Simulation summary

1. CuIn3As2Se2 (P-4m2), neutral Cu on the As site, pure-element reservoirs, 32-atom supercell: PET-OMat-S (machine-learned potential) energy of formation 2.18 eV
2. SnGe6S3Te4 (Cm), neutral Ge vacancy (3-fold site), pure-element reservoirs, 28-atom supercell: PET-OMAD-S (machine-learned potential) energy of formation 0.17 eV
3. Ta3W5C3N5 (Pm), neutral N vacancy (site 4 of 5), pure-element reservoirs, 32-atom supercell: r2SCAN meta-GGA energy of formation 0.89 eV
4. WMo15 (Cmmm), neutral Mo vacancy (site 1 of 7), 32-atom cell, W-rich: PET-MAD-S 1.6 (machine-learned potential) energy of formation 2.80 eV
5. SnGe3 (R-3m), neutral Sn-on-Ge antisite (site 3 of 3), 32-atom cell, Ge-rich: DFT (PBEsol) energy of formation 0.19 eV
6. BaSi2 (barium silicide) (P4332), neutral native Ba interstitial, Si-rich case, periodic cell with 24 atoms: PET-OMat-S (machine-learned potential) energy of formation 3.86 eV
7. Sr5Pb3F (Fmmm), neutral F interstitial, 36-atom cell, from the pure elements: DFT-LDA (remark: doubtful: it includes the strain energy of another functional's geometry) energy of formation -5.26 eV
8. Li2CaHfF8 (lithium calcium hafnium fluoride) (I-4), neutral F vacancy (next to 1 Li), pure-element reservoirs, 24-atom supercell: HSE06 hybrid DFT energy of formation 6.69 eV
9. intermetallic Nb3W2Mo (P4mm), neutral Mo on the Nb site (next to 4 Mo and 4 W), pure-element reservoirs, 24-atom supercell: HSE06 hybrid DFT (remark: doubtful: it includes the strain energy of another functional's geometry) energy of formation 0.12 eV
10. MgYSc4Se8 (magnesium yttrium scandium selenide) (R3m), neutral Sc vacancy (4-fold site), pure-element reservoirs, 28-atom supercell: mBEEF (remark: doubtful: it includes the strain energy of another functional's geometry) energy of formation 2.63 eV
11. Au3Ag7In2 (P3m1), neutral Au interstitial, 48-atom cell, from the pure elements: HSE06 hybrid DFT (remark: doubtful: it includes the strain energy of another functional's geometry) energy of formation 1.92 eV
12. In4Ga2As3Sb3 (Pm), neutral Ga on the Sb site (next to 4 In), pure-element reservoirs, 24-atom supercell: OFR2 (remark: doubtful: it includes the strain energy of another functional's geometry) energy of formation 1.01 eV
13. ordered SnSe0.25Te0.75 (P2/c), neutral Sn on the Se site, pure-element reservoirs, 32-atom supercell: mBEEF (remark: doubtful: it includes the strain energy of another functional's geometry) energy of formation 1.02 eV
14. intermetallic Ru3IrCu2Al6 (P4mm), neutral Ru vacancy (site 1 of 3), pure-element reservoirs, 48-atom supercell: SG4 (remark: doubtful: it includes the strain energy of another functional's geometry) energy of formation 1.52 eV
15. ScOBr, neutral Sc on the Br site in a sheet, pure-element reservoirs, 24-atom supercell: SevenNet-0 (machine-learned potential) energy of formation 5.07 eV
16. intermetallic TiPtCuAl (F-43m), neutral Al on the Pt site, pure-element reservoirs, 32-atom supercell: r2SCAN+SOC (remark: doubtful: it includes the strain energy of another functional's geometry) energy of formation 2.45 eV
17. Ga6NP5 (P3m1), neutral Ga vacancy (site 6 of 6), 48-atom cell, from the pure elements: DFT-LDA (remark: doubtful: it includes the strain energy of another functional's geometry) energy of formation 3.93 eV
18. YBr3, neutral Y vacancy in a sheet, 32-atom cell, Br-rich: r2SCAN meta-GGA energy of formation 2.12 eV
19. HfTaSe2Te2 (P-1), neutral Te-on-Se antisite (next to 2 Hf and 1 Ta), 24-atom cell, from the pure elements: PET-MAD-S 1.6 (machine-learned potential) (remark: doubtful: it includes the strain energy of another functional's geometry) energy of formation 0.91 eV
20. Y4GeBiSe2 (P2/m), neutral Se interstitial, 32-atom cell, from the pure elements: HSE06 hybrid DFT (remark: doubtful: it includes the strain energy of another functional's geometry) energy of formation 0.52 eV
21. intermetallic HfZrMoZn (P4mm), neutral Zr on the Zn site, pure-element reservoirs, 32-atom supercell: HSE06 hybrid DFT (remark: doubtful: it includes the strain energy of another functional's geometry) energy of formation 1.50 eV
22. Nb4InSiC2 (P-6m2), neutral Nb vacancy (site 2 of 2), 32-atom cell, from the pure elements: r2SCAN meta-GGA energy of formation 3.25 eV
23. La5Ge2Sb (Fmmm), neutral native Ge interstitial, pure-element reservoirs, 32-atom supercell: DFT-LDA (remark: doubtful: it includes the strain energy of another functional's geometry) energy of formation -0.61 eV
24. ScHf3N4 (Pm-3m), neutral N vacancy (next to 6 Hf), 32-atom cell, from the pure elements: DFT-LDA (remark: doubtful: it includes the strain energy of another functional's geometry) energy of formation 4.50 eV